Task: estimate the LDA result for the (310) cubic C4HfTa3 surface (Pm-3m).
Answer: surface energy σ 2.8 J/m^2

Q: What does r²SCAN give for the (301) surface of Al7RhTi8N16 (P-1)?
A: The surface energy σ is 1.3 J/m^2.

Q: What does r²SCAN give for the (100) orthorhombic CaSiSr surface (Pnma)?
A: The surface energy σ is 0.7 J/m^2.

Task: estimate the r²SCAN result for the (100) tetragonal Ga8PdSc2 surface (P4/mmm).
Answer: surface energy σ 1.0 J/m^2

Q: What does r2SCAN+rVV10 give for the (110) ullmannite-type IrSbSe surface?
A: The surface energy σ is 1.8 J/m^2.

Task: estimate the r²SCAN result for the (0001) trigonal O6SnSrTe surface (P312) (remark: may be polar).
Answer: surface energy σ 2.1 J/m^2

Q: What does r²SCAN give for the (210) rock-salt GaN surface?
A: The surface energy σ is 1.4 J/m^2.

Task: estimate the r²SCAN result for the (010) monoclinic Bi3Pt2Sb surface (P2_1).
Answer: surface energy σ 0.7 J/m^2

Task: estimate the r2SCAN+rVV10 result for the (001) tetragonal Bi2OSr4 surface (I4mm).
Answer: surface energy σ 0.5 J/m^2

Task: estimate the r2SCAN+rVV10 result for the (151) orthorhombic LaSn2 surface (Cmmm).
Answer: surface energy σ 0.8 J/m^2

Task: estimate the r2SCAN+rVV10 result for the (20-21) hexagonal Bi3OSe3 surface (P6_3/m) (remark: perhaps lowered by a distortion).
Answer: surface energy σ 0.3 J/m^2

Task: estimate the r²SCAN result for the (100) monoclinic AgLa4O7 surface (C2/m).
Answer: surface energy σ 1.0 J/m^2

Task: estimate the r2SCAN+rVV10 result for the (121) tetragonal CdGe2MgP4 surface (I-4).
Answer: surface energy σ 1.0 J/m^2

Q: What does r2SCAN+rVV10 give for the (131) orthorhombic B4CrLu surface (Cmmm) (spin polarization neglected)?
A: The surface energy σ is 3.0 J/m^2.

Task: estimate the r²SCAN result for the (211) CsCl-type PdZr surface.
Answer: surface energy σ 1.5 J/m^2

Q: What does r²SCAN give for the (110) surface of RuIr3 (I4/mmm)?
A: The surface energy σ is 3.2 J/m^2.